When ordered CdS₀.₈Se₀.₂(11-20) (R3m) (slab thickness = 8.3 Å) is calculated with DFT (PBEsol), the CBM depth below vacuum is 4.3 eV. We ran PBE0@PBE on a nanosheet of 1T-HfS₂ (number of layers: 4) and found that its CBM depth below vacuum is 4.6 eV. We ran DFT (PBE) on wurtzite AlN(10-10) (P6₃mc) (slab thickness = 10.8 Å) and found that its CBM depth below vacuum is 3.0 eV. As measured, AlN (P63mc) has an electron affinity of 1.9 eV. When a slab model of the (11-20) surface of LaCuO₂ (~8 Å thick, outermost La replaced by Y) is calculated with DFT (PBE), the CBM depth below vacuum is 2.1 eV. When the (11-20) surface of In3P2Sb (P3m1) (6.5 Å film) is calculated with DFT-LDA, the CBM depth below vacuum is 4.7 eV. When a nanosheet of BeCl₂ (P-3m1) (1L) is calculated with r2SCAN+D4, the CBM depth below vacuum is 1.4 eV. We ran DFT (PBEsol) on beta-AlGaO₃(100) (slab thickness = 11.8 Å) and found that its CBM depth below vacuum is 3.9 eV. We ran LAK on MgSiO₃(100) (C2/m) (slab thickness = 12.6 Å) and found that its CBM depth below vacuum is 2.8 eV. We ran HSE06@PBE on SiO₂(010) (Pna2₁) (slab thickness = 10.7 Å) and found that its CBM depth below vacuum is 3.9 eV. When SiO2 (amorphous) is measured, the electron affinity is 0.9 eV (298 K). We ran PBE+D3(BJ) on a nanosheet of InGaSSe (R3m) (number of layers: 4) (remark: doubtful) and found that its CBM depth below vacuum is 4.7 eV. When ordered Ge₀.₅Si₀.₅O₂(100) (P-42₁m) (slab thickness = 6.5 Å) is calculated with PBE0@PBE, the CBM depth below vacuum is 4.6 eV. We ran HSE06 hybrid DFT on a nanosheet of GeIBr and found that its CBM depth below vacuum is 3.7 eV.